Calculated properties

crystal & symmetry & case & theory & valence band maximum below the vacuum level [eV] \\
\hline
Ba7Fe(BO3)6 & P-1 & (001) surface, ending in BO over BaO2, from the bulk band edges & DFT-HSE06 & 6.49 \\